First-principles data

ordered Sn0.5Si0.5O2 (P2_1) (-1.5% biaxial strain in the (010) plane, other dimensions held) was studied in PET-MAD-S 1.6 (machine-learned potential), where its strain-induced change in total energy equals 1.273 meV/atom and its average of the two in-plane principal stresses (tension taken as positive) equals -0.959 GPa.
ordered Si0.5Ge0.25Sn0.25 (R3m) (+4.5% shear strain between [11-20] and [0001]) was studied in PW91, where its calculated energy band gap equals 0.00 eV.
Within GGA-PBEsol, BiTaSe4 (Cmmm) is found to have a DOS within ~0.2 eV of EF of 0.222 states/eV per atom.
Ag11CuSn4 (Pm) (-1% biaxial strain in the (001) plane) was studied in GGA-PBE, where its volume equals 18.9 Å^3/atom.
Within LDA, ordered TiGa0.5Al0.5 (Pmmm) is found to have a DOS within ~0.2 eV of EF of 0.849 states/eV per atom.
Within GGA-PBE, ordered NbAs0.5P0.5 (Pc) (+1% uniaxial strain along [010]) is found to have a maximum first-shell bond length around phosphorus of 2.629 Å and a mean transverse normal strain of -0.235 %.
Within PET-OMat-S (machine-learned potential), TiW2NbC4 (Pmm2) (at 5 GPa) is found to have a volume of 10.7 Å^3/atom.
ordered CdSe0.25Te0.75 (P3m1) (-2% biaxial strain in the (0001) plane) was studied in r²SCAN, where its volume equals 32.8 Å^3/atom.
Ca2Mg4AsBi3 (Cm) (+1.2% uniaxial strain along [001]) was studied in MACE-MPA-0 (machine-learned potential), where its volume equals 29.0 Å^3/atom.
RuNi (P4/mmm) was studied in GGA-PBEsol, where its lowest optical phonon frequency at Γ (imaginary shown as negative) equals 186.4 cm⁻¹.
Within PET-OMat-S (machine-learned potential), monoclinic Nb6C5 (C2/m) is found to have an E_form of -0.59 eV atom⁻¹.
Cu2S (Pn-3m) was studied in LDA, where its calculated energy band gap equals 1.32 eV. Experimentally, Cu2S (chalcocite, orthorhombic) has a band gap of 1.2 eV (direct).